crystal  space group  theory  shear elastic modulus [GPa]  modulus of elasticity [GPa]  measured
monoclinic CuV(PO₄)₂  P2₁/m  r²SCAN  44  102  -
Mg2Cd3TeSe4  I-4m2  r2SCAN+rVV10  15  40  -
CeTaNb2C4  R-3m  r²SCAN  175  429  -
cubic Gd₃Bi₅O₁₂  I4̄3m  r²SCAN  40  101  -
Mn2Fe5O2N6  R3m  r²SCAN  51  132  -
cubic Ti₈C₇N  Fm3̄m  r²SCAN  206  492  -
triclinic LiGdHg₅Cd₅Te₆Se₆  P1  r2SCAN+rVV10  11  31  -
orthorhombic HfSn₄O₁₀  Cmmm  r²SCAN  100  259  -
hexagonal ScPtAl  P6̄2m  r²SCAN  26  74  -
Ca2Pt3O8  R-3m  r²SCAN  47  126  -
cubic FeGa₄  Im3̄m  r²SCAN  56  139  -
NaSc6RuI12  P1  r2SCAN+rVV10  14  34  -
orthorhombic Zr₅CTe₃  Pmm2  r²SCAN  58  147  -
tetragonal Zr₃Ge  P4₂/n  r²SCAN  57  147  -
YBi2O4Cl  P4/mmm  r2SCAN+U  41  104  -
rock-salt tin monotelluride  -  r²SCAN  31  75  shear modulus = 19.7 GPa (ultrasonic pulse echo), Young's modulus = 51.2 GPa (ultrasonic pulse echo)
orthorhombic SnSi₂S₆  Fdd2  r2SCAN+rVV10  14  34  -
LaMgIn  P-62m  r²SCAN  34  84  -
Ac4Al3CrO12  P4/mmm  r²SCAN  132  325  -
tetragonal Mn₅B₂As  I4/mcm  r²SCAN  111  256  -
trigonal Li₉Sr₂Cu₁₉  P3̄m1  r2SCAN+rVV10  24  59  -
orthorhombic AgS₂  Pnnm  r2SCAN+rVV10  20  54  -
triclinic zirconium dichloride  P1̄  r2SCAN+rVV10  23  55  -
orthorhombic MoGeSi  Pnma  DFT-LDA  172  405  -